Calculated properties

crystal; symmetry; case; theory; remark; ΔE_sub [eV]
trigonal Hf₂CN; P3̄m1; Zr_Hf defect, 1 of 18 replaced; MACE-MPA-0 (machine-learned potential); -; 0.18
trigonal GeSi₂C₂Sn; P3m1; Al_Ge defect, 1 of 4 replaced; PET-MAD-S 1.6 (machine-learned potential); -; 0.57
zinc-blende aluminum phosphide; -; Zn_Al defect, 1 of 16 replaced; PET-OMAD-S (machine-learned potential); -; 1.26
tetragonal CuAlCr₄S₈ (copper aluminum chromium sulfide); I4̄m2; Sn_Cr defect, 1 of 8 replaced; r2SCAN+rVV10; doubtful: it includes the strain energy of another functional's geometry; 2.20
trigonal Hf₃TiS₅Se₃; P3m1; Bi_Ti defect, 1 of 4 replaced; r2SCAN+rVV10; doubtful: it includes the strain energy of another functional's geometry; 3.91
Ag2O; P42/nnm; N substituting for O, under -1.6% of biaxial strain in the (001) plane, 1 in 8; MACE-MPA-0 (machine-learned potential); -; 2.75
monoclinic molybdenum ditelluride (MoTe₂); P2₁/m; Sb_Te defect (site 3 of 4), 1 of 16 replaced; PBE+rVV10L; doubtful: it includes the strain energy of another functional's geometry; 0.66
zinc-blende copper(I) chloride; -; Br_Cl defect, 1 of 16 replaced; DFT-PBE; doubtful: it includes the strain energy of another functional's geometry; 0.21
tetragonal CdInGaSe₄ (cadmium indium gallium selenide); I4̄; Sn_Ga defect, 1 of 5 replaced; DFT-PBE; doubtful; 1.22
rhombohedral GeSiCSn; R3m; N_C defect, 1 of 7 replaced; DFT-PBEsol; doubtful: it includes the strain energy of another functional's geometry; -1.05
monoclinic zinc sulfide (ZnS); Cm; P_S defect (site 1 of 5), 1 of 15 replaced; DFT-PBEsol; -; 2.40
trigonal RhPtO₄ (rhodium platinum oxide); P3m1; F_O defect (site 2 of 4), 1 of 16 replaced; SevenNet-l3i5 (machine-learned potential); doubtful: it includes the strain energy of another functional's geometry; -0.28
tetragonal Sr₂ZrTiO₆ (strontium zirconium titanium oxide); I4/m; P_O defect (6-fold site), 1 of 24 replaced; DFT-PBEsol; -; 7.55
orthorhombic Ru-Al compound RuAl₂; Fddd; Hg_Al defect, 1 of 16 replaced; LAK; doubtful: it includes the strain energy of another functional's geometry; 3.88
rhombohedral ordered RuGe₀.₂₅Si₀.₇₅; R3; B_Si defect, 1 of 12 replaced; r2SCAN+SOC; doubtful: it includes the strain energy of another functional's geometry; 1.83
GeTiO3; -; Al substituting for Ge in a sheet, 1 in 6; SCAN; doubtful: it includes the strain energy of another functional's geometry; -2.44
rhombohedral ordered Si₀.₇₅Ge₀.₂₅O₂; R3̄; Sb_Si defect, 1 of 6 replaced; MACE-MPA-0 (machine-learned potential); -; 4.41
trigonal SnSi₂CGe₂; P3m1; Bi_Ge defect (3-fold site), biaxially strained by -2% in the ordered crystal's own (0001) plane, 1 out of 8; DFT-PBEsol; -; 1.94
rhombohedral Li₄Rh₂HgSi (lithium rhodium mercury silicide); R3m; Ga_Si defect, 1 of 4 replaced; DFT-PBE; doubtful: it includes the strain energy of another functional's geometry; 0.35
In2GaAlAs4; Pmm2; Cd substituting for Ga, 1 in 4; DFT-PBEsol; doubtful: it includes the strain energy of another functional's geometry; 0.91
rhombohedral ordered GaP₀.₄As₀.₆; R3m; S_P defect (site 2 of 2), 1 of 8 replaced; DFT (LDA); doubtful: it includes the strain energy of another functional's geometry; 0.18
trigonal In₄GaAlN₆ (indium gallium aluminum nitride); P3m1; O_N defect (site 4 of 6), 1 of 18 replaced; MACE-MPA-0+D3(BJ) (machine-learned potential); -; -2.73
MgCdSn2O6; R3; Ga substituting for Sn (site 1 of 2), 1 in 8; DFT-PBE; doubtful: it includes the strain energy of another functional's geometry; 1.08
rhombohedral PbSb₂Te₄; R3̄m; Br_Te defect (3-fold site), 1 of 16 replaced; rev-vdW-DF2; -; -0.25
hexagonal ordered Hf₀.₅Zr₀.₅; P6̄m2; Ta_Hf defect, 1 of 18 replaced; DFT-PBEsol; -; 0.65
rhombohedral Zr₂CN; R3̄m; Cl_C defect, 1 of 8 replaced; DFT-r2SCAN; -; 1.23
tetragonal ordered AlAs₀.₅P₀.₅; P4̄m2; Ge_P defect, 1 of 8 replaced; PET-OMat-S (machine-learned potential); -; 2.02
orthorhombic Au-Sn compound AuSn; Cmcm; As_Sn defect, -1.5% biaxial strain in the (112̄0) plane, 1/16 doping; optB88-vdW; doubtful: it includes the strain energy of another functional's geometry; 0.66
4H-SiC; P63mc; Sb substituting for Si (site 1 of 2), 1 in 16; PET-OMat-S (machine-learned potential); -; 3.64
rhombohedral SnPbTe₂ (tin lead telluride); R3̄m; Bi_Te defect, 1 of 14 replaced; DFT (LDA); doubtful: it includes the strain energy of another functional's geometry; 1.05
monoclinic ordered GaAs₀.₈Sb₀.₂; Cm; Ge_As defect (site 2 of 4), 1 of 12 replaced; DFT-PBEsol; doubtful: it includes the strain energy of another functional's geometry; 0.78
Si7C; P-43m; B substituting for Si (next to 1 C), 1 in 28; DFT-PBEsol; -; 0.75